corundum (aluminium oxide), Mo interstitial (Mo_i), charge +1, spin 1/2, about Ci symmetry, nucleus: Al with 6 O at 1.83 to 2.00 Å, 2.85 Å from the atom with the most spin, mean of 2 alike
functional: HSE06
remark: the isotropic part lacks core polarization
smallest-magnitude principal value of the ²⁷Al hyperfine tensor: 3.64 MHz
intermediate-magnitude principal value of the ²⁷Al hyperfine tensor: 3.99 MHz
²⁷Al principal hyperfine constant Aii (largest in magnitude): 5.49 MHz

SiH3Cl adsorbate on delta-Ni2Si(100) indexed with b < a < c, Ni termination, precovered with PF3 at 2.9 nm⁻², surface cell area 1.05 nm²
functional: rev-vdW-DF2
remark: an adsorbed state may be short-lived; it may split as it lands
minimum bond length from adsorbed-species silicon to surface nickel: 2.27 Å
minimum bond length from adsorbed-species hydrogen to surface nickel: 1.54 Å
maximum Si–H bond distance in the adsorbate: 1.81 Å
silicon–chlorine bond length in the adsorbate: 2.08 Å

clean cubic TaN(100) in a distorted geometry, surface Ta atom (bonded to 5 N, and to N of the adsorbate; 0.6 Å below the adsorbate-free surface's top heavy atom; one of 2 alike) beside intact adsorbed N2H4, surface coverage 0.65 nm⁻²
functional: r2SCAN ΔSCF on r2SCAN+rVV10 geometries
remark: its lab check passed, but had no case like this; the thin slab distorts; the surface is metastable, as it has a lower form; the slab is probably too thin, so it may be 0.4 eV off
ΔBE(Ta 4f7/2) vs. the substrate peak: -0.24 eV
Ta 4f7/2 XPS shift due to initial-state effects, measured from the substrate's own peak: -0.34 eV
final-state (screening) contribution to the Ta 4f7/2 binding energy shift from the substrate line: 0.10 eV

bare (100)-oriented copper surface, ordered monolayer of the thiol C6H5F9S (R-SH → RS* + ½ H2, R = 1H,1H,2H,2H-perfluorohexyl), 1-molecule cell, 3.16 molecules/nm²
functional: optB88-vdW on rev-vdW-DF2 geometries
remark: not checked against measurements; without the metal adatoms that real thiolates bind
energy change per molecule on reaction of the gas with the uncoated surface (negative if energy is released): -2.04 eV

amorphous Ga-Zn oxide (Ga:Zn = 1:1), O atom (neighbours Ga at 1.85 Å (which has 4 O), Zn at 1.92 Å (4 O), Zn at 2.04 Å (5 O)), defect-free, quenched sample 2, 1 eV broadening, energy scale calibrated to ZnO's measured peak
functional: r2SCAN with a full core hole
remark: such values missed their lab check; a learned potential made the glass
O K-edge absorption onset at a cross section of 0.25 Mb: 531.99 eV
center of gravity of the O K-edge absorption from 528 to 548 eV: 538.57 eV
E_peak (O K-edge XAS, peak 1 of 4): 534.0 eV
O K-edge photoabsorption peak location (no. 2 of 4): 538.7 eV
O K-edge XANES peak position (peak 3 of 4): 542.4 eV
energy of the 4th of 4 peaks in the oxygen K-edge X-ray absorption spectrum: 546.1 eV

hexagonal Ru (elemental ruthenium) (space group P6_3/mmc), Mg-O pair (Mg on Ru's site and interstitial O), 3.91 Å pair in a 96-site cell, 1 host atom common to both first shells, O–Ru coordination number 4
functional: PBEsol on rescaled r2SCAN geometries
remark: not checked against measurements; may not be converged with the k-mesh
Eb (positive if bound): 0.026 eV

cubic gallium monoarsenide, As–H complex (As_Ga–H_i), total spin moment of 0 μB in the +1 charge state and 1 μB in the 0 charge state, with a metastable structure in the +1 charge state
functional: HSE06 + one-dimensional multiphonon theory
remark: one charge is never the lowest (negative U); other routes probably dominate; such values missed their lab check badly, and real capture can be far faster
electron trapping cross-section at 300 K, direct multiphonon mechanism, trap charge +1 before capture: 2.3e-20 cm²
electron trapping cross-section at 150 K, direct multiphonon mechanism, trap charge +1 before capture: 1.5e-22 cm²
electron trapping cross-section at 450 K, direct multiphonon mechanism, trap charge +1 before capture: 5.9e-19 cm²
electron capture coefficient Cn at 300 K by direct multiphonon capture, initial charge state +1: 1.1e-12 cm³/s
activation energy of the electron capture cross-section near 300 K, charge state +1: 0.21 eV

a single Ir adatom on Zr(0001)
functional: r2SCAN+rVV10
remark: this method missed its lab check on barriers; the adatom is metastable, as it's lower once it enters or rearranges the surface; probably depends on the cell's size; the slab's magnetism may be an artefact
surface exchange barrier: 1.117 eV

Ir(111) with no preadsorbed species, band of the antisymmetric N-C stretch of CH3 bonded to N (mixed with the rock of CH3 bonded to N; the 3rd highest in wavenumber of 3 such; 3 modes per cell) at the reacting site after the step Ti(NMe2)4 → Ti(NMe2)3* + NMe2*, cell area 1.0 nm²
functional: PBEsol
remark: not checked against measurements; the product may have lower forms
per-cell infrared absorption intensity for light polarized normal to the surface: 0.2 km/mol

GaN(10-10), with one F on each top Ga and one H on each top N, surface F atom (bonded to Ga, and to Mo of the adsorbate; level with the adsorbate-free surface's top heavy atom) beside reacted MoO2Cl2 (turned into Cl2FMoO2 (with F from the slab, on F and Ga)), surface coverage 1.01 nm⁻²
functional: HSE06 ΔSCF on r2SCAN+rVV10 geometries
remark: its lab check passed, but had no case like this; other products may be lower
F 1s BE (vs. E_vac of the adsorbate-free surface, one-point calibration to experiment): 691.07 eV

interstitial H in a non-crystalline In-Ga-Zn mixed oxide (In:Ga:Zn = 2:1:1 by moles of metal), sample-averaged
functional: HISS + transition-state theory with r2SCAN prefactors
remark: a learned potential made the glass; the activation energy is too high, to judge by measurements
log10 of the defect diffusion coefficient in cm²/s at 100 °C, with the Fermi level at the CBM and trapping at charge -1: -19.4
log10 of the defect diffusion coefficient in cm²/s at 200 °C, with the Fermi level at the CBM and trapping at charge -1: -15.5

bare rutile-phase TiO2(110) slab, reaction Ti* + 2 Zn(CH3)2(g) → [2 Zn in Ti's place]* + Ti(CH3)4(g) at a top Ti atom (originally bonded to 5 O), 1.15 nm² surface cell
functional: r2SCAN+rVV10
remark: not checked against measurements; sensitive to the slab's thickness
conversion reaction energy: 3.10 eV

single Nb adatom on hydroxylated monoclinic HfO2(-111), with 2.3 terminal OH and 2.3 bridging OH per nm², unreacted adsorbed state
functional: r2SCAN+rVV10
remark: this method missed its lab check
adatom adsorption energy vs. free atom, sign chosen so that positive means bound: 2.79 eV

non-crystalline In-Ga oxide of metal composition In:Ga = 1:2, Ga atom (bonded to 5 O; 3.93 Å from the defect) at interstitial H (charge -1; as a hydroxyl; nearest metals Ga at 2.4 Å, Ga at 2.5 Å, Ga at 2.8 Å, In at 2.9 Å and In at 3.2 Å)
functional: r2SCAN
remark: such values missed their lab check; a learned potential made the glass; metals trap two of the electrons, and in HSE06 such forms are almost never as stable as charge +1; includes a lasting rearrangement of the glass
NQCC C_Q for Ga-71: 9.8 MHz
η (EFG): 0.76

wet-etch step in which acid hydrolysis with H3O⁺(aq) breaks the Si-O bond of SiF3-OB(OH)2 (model cluster for borosilicate glass), explicit solvation by 3 further H2O, 1 mol dm⁻³ etchant, by an associative mechanism
functional: PBE0-D3(BJ)/SMD//B3LYP-D4
remark: this method missed its lab check; probably too high, as the hydronium must stay beside the bond
Gibbs free energy of the reactant complex relative to the separated reactants at 25 °C: 40.9 kJ/mol
relative Gibbs energy of TS2 (hydrogen transfer, 25 °C, separated reactants as zero): 54.4 kJ/mol
relative Gibbs energy of intermediate 3 (adduct, 25 °C, separated reactants = 0): 48.7 kJ/mol

bare (0001)-oriented β-Si3N4 surface, surface N atom (bonded to 2 Si, and to Pt of the adsorbate; 0.1 Å below the adsorbate-free surface's top heavy atom) beside intact adsorbed Pt(MeCp)Me3, surface coverage 0.67 nm⁻²
functional: PBEsol ΔSCF on r2SCAN+rVV10 geometries
remark: its lab check passed, but had no case like this; the surface is metastable, as it has a lower form; partly dissociated, with a bond stretched by over 18%; at best metastable, as a reacted form is lower
N 1s BE (vs. E_vac of the adsorbate-free surface, one-point calibration to experiment): 402.00 eV
ΔBE(N 1s) vs. the substrate peak: -0.82 eV

cubic Al2 Sc1 (space group Fd-3m), free-standing 1.96 nm thick (111) film, 17 atomic layers thick, terminated on each side by Al 1.64 Å above the next Sc plane before relaxation, current in the [1-21] direction at 300 K
functional: r2SCAN
remark: not checked against measurements
width-normalized ballistic conductance at ΔEF = -0.2 eV: 13.2 G₀/nm
width-normalized ballistic conductance at ΔEF = -0.1 eV: 12.1 G₀/nm
width-normalized ballistic conductance at ΔEF = +0.1 eV: 8.97 G₀/nm
width-normalized ballistic conductance at ΔEF = +0.2 eV: 9.20 G₀/nm

hexagonal lanthanum(III) oxide, Hf–N complex (HfLa–NO), charge +1, spin 1/2, on the O site with 6 La at a mean 2.73 Å, about C1 symmetry, nucleus: Hf with 5 O at 2.04 to 2.19 Å and 1 N at 2.32 Å, part of the defect, 2.32 Å from the atom with the most spin
functional: HSE06
remark: this charge is never the stable one; the isotropic part lacks core polarization
isotropic component of the ¹⁷⁷Hf hyperfine tensor: -18.2 MHz
¹⁷⁷Hf anisotropic hyperfine parameter b (A∥ = a + 2b): 0.38 MHz

adsorbate-free rutile-type SnO2(110), ordered monolayer of the thiol C7H8S (R-SH → RS* + H*, R = benzyl, H* on a surface anion), 1-molecule cell, 2.33 molecules/nm²
functional: rev-vdW-DF2
remark: not checked against measurements; sensitive to the slab's thickness
energy change per molecule on reaction of the gas with the uncoated surface (negative if energy is released): -2.23 eV
ΔE_rxn per unit area (vs uncoated surface + gas, negative if exothermic): -5.2 eV/nm²

α-cristobalite SiO2(101) surface with 4.9 single silanol groups/nm², reaction Ta-O-H* + ZnEt2 → Ta-O-ZnEt* + C2H6 (next cycle's ligand exchange; following O-H* + TaCl5 → O-TaCl4* + HCl and then O-TaCl4* + H2O → O-TaCl3(OH)* + HCl and then O-TaCl3(OH)* + H2O → O-TaCl2(OH)2* + HCl and then O-TaCl2(OH)2* + H2O → O-TaCl(OH)3* + HCl and then O-TaCl(OH)3* + H2O → O-Ta(OH)4* + HCl; the grafted Ta is bonded to one O and one OH of the surface), 1.63 nm² supercell
functional: HSE06-D3(BJ)//r2SCAN+rVV10
calculated thin-slab Eg including surface states prior to reaction: 6.97 eV
energy of the slab's highest occupied state with respect to vacuum prior to reaction: -8.42 eV
lowest unoccupied orbital energy of the unreacted slab on the vacuum scale: -1.46 eV
calculated post-reaction bandgap of the thin slab with surface states included and any volatile product desorbed: 5.38 eV
vacuum-referenced highest occupied level of the reacted slab once any volatile product has desorbed: -6.88 eV
slab ε_LUMO referenced to the vacuum level (after the step, any evolved gas removed): -1.50 eV

amorphous In-Ga-Zn oxide (In:Ga:Zn = 1:3:6), O atom (bonded to 5 Zn; 2.78 Å from the defect) at an O vacancy holding one H (charge -1; as H on metal; the missing O was bonded to 1 Ga and 3 Zn; nearest metals Zn at 1.5 Å, Ga at 1.7 Å, Zn at 2.0 Å, Zn at 2.3 Å and Ga at 3.5 Å)
functional: r2SCAN
remark: such values missed their lab check; a learned potential made the glass; metals trap two of the electrons, and in HSE06 such forms are almost never as stable as charge +1
¹⁷O QCC (C_Q): 3.58 MHz
η (EFG): 0.48

OH-terminated MgO(111) (initial bridging hydroxyl density 13.1 nm⁻²) with 6.6 OH/nm² exchanged for F, removal of one surface atom as MgF2(g), 0.92 nm² surface cell
functional: RPBE//r2SCAN+rVV10
remark: not checked against measurements; an upper bound
E_removal (easiest site found, any ligands from the surface): 5.12 eV

non-crystalline In-Ga oxide of metal composition In:Ga = 2:1, O atom (neighbours In at 2.06 Å (which has 6 O), In at 2.06 Å (7 O), In at 2.08 Å (6 O)), pristine structure from quench run 7, 1 eV line broadening, absolute energy scale set by the measured peak of ZnO
functional: r2SCAN with half a core hole
remark: not checked against measurements; a learned potential made the glass
X-ray absorption cross-section σ at O K-edge peak 1 of 5: 0.90 Mb
O K-edge XAS peak cross-section (peak 2 of 5): 0.75 Mb
peak absorption cross section σ_peak at the oxygen K edge (3rd peak out of 5): 0.78 Mb
σ_peak (O K-edge, peak 4 of 5): 0.82 Mb
σ_peak (O K-edge, peak 5 of 5): 0.41 Mb

polar orthorhombic (Pca21) Hf0.5Zr0.5O2 with Y on 6.25% of the cation sites and H on 3.12% of the anion sites, stress-free, one quasi-random Hf15Zr15Y2O62H2 cell
functional: HSE06 on r2SCAN+rVV10 geometries
remark: not checked against measurements
calculated VBM–CBM gap (counting any defect levels): 5.66 eV